Calculations on a neutral copper vacancy defect (Vac(Cu)) (site 1 of 2) in Nb-Cu compound NbCu2 in P6_3/mmc (supercell of 36 atoms, under copper-rich conditions) with r2SCAN+SOC (remark: doubtful: it includes the strain energy of another functional's geometry) yield a formation energy of 1.6 eV. Calculations on a neutral vanadium vacancy defect (Va(V)) in titanium vanadium silicide TiVSi4 in C2/m (vs. pure elements, 36 atoms/cell) with DFT (LDA) (remark: doubtful: it includes the strain energy of another functional's geometry) yield a formation energy of 1.6 eV. With DFT (r2SCAN), we obtain for a neutral iridium vacancy defect (Vac(Ir)) (site 1 of 2) in La-Ir-Ni compound La8Ir5Ni in I-4 (vs. pure elements, 28 atoms/cell) a formation energy of 1.1 eV. Calculations on a neutral O interstitial in Mg7Au in Fm-3m (64-atom cell, Au-rich) with DFT (r2SCAN) (remark: doubtful) yield a formation energy of -5.0 eV. With DFT (LDA), we obtain for a neutral antimony vacancy defect (Vac(Sb)) (site 1 of 2) in ordered AlP0.125As0.625Sb0.25 in Cm (vs. pure elements, 48 atoms/cell) (remark: doubtful: it includes the strain energy of another functional's geometry) a formation energy of 3.0 eV. With DFT (r2SCAN), we obtain for neutral interstitial germanium (Ge(i)) in SnGeSi4 in P-3m1 (vs. pure elements, 36 atoms/cell) a formation energy of 3.2 eV. Calculations on a neutral Sb vacancy (site 5 of 7) in InGa6Sb7 in P1 (28-atom cell, from the pure elements) with mBEEF (remark: doubtful: it includes the strain energy of another functional's geometry) yield a formation energy of 3.3 eV. With hybrid DFT (HSE06), we obtain for a neutral aluminum vacancy defect (Vac(Al)) (site 1 of 4) in Mg-La-Al compound Mg3LaAl8 in P3 (vs. pure elements, 36 atoms/cell) (remark: doubtful: it includes the strain energy of another functional's geometry) a formation energy of 0.6 eV. With PET-OMat-S (machine-learned potential), we obtain for a neutral silicon vacancy defect (Vac(Si)) (next to 2 Ge and 2 Si) in ordered Ge0.25Si0.75 in Pmm2 (supercell of 32 atoms, under germanium-rich conditions) a formation energy of 3.1 eV. With PET-OMat-S (machine-learned potential), we obtain for a neutral aluminum vacancy defect (Vac(Al)) (12-fold site) in Zr-Fe-Al compound ZrFe4Al8 in C2/m (vs. pure elements, 26 atoms/cell) a formation energy of 2.2 eV. With DFT (r2SCAN), we obtain for a neutral Ta vacancy in HfTaC2 in R-3m (28-atom cell, from the pure elements) a formation energy of 6.0 eV. Calculations on a neutral Zn vacancy in LaAg3Zn2 in P6/mmm (36-atom cell, from the pure elements) with hybrid DFT (HSE06) (remark: doubtful: it includes the strain energy of another functional's geometry) yield a formation energy of 1.0 eV. With MACE-MPA-0 (machine-learned potential), we obtain for a neutral Fe vacancy in FeCoNi2 in P-3m1 (36-atom cell, from the pure elements) a formation energy of 1.6 eV. Calculations on a neutral P vacancy in Ni7GaP2 in I4/mmm (50-atom cell, from the pure elements) with DFT (PBEsol) yield a formation energy of 3.4 eV. Calculations on a neutral selenium vacancy defect (Vac(Se)) (3-fold site) in cobalt selenide Co5Se8 in I-4m2 (supercell of 26 atoms, under cobalt-rich conditions) with DFT (LDA) (remark: doubtful: it includes the strain energy of another functional's geometry) yield a formation energy of 1.7 eV. With r2SCAN-L, we obtain for a neutral palladium-on-bismuth antisite defect (Pd(Bi)) in Zr-Pd-Bi compound ZrPd6Bi in P4/mmm (vs. pure elements, 32 atoms/cell) (remark: doubtful: it includes the strain energy of another functional's geometry) a formation energy of -0.2 eV.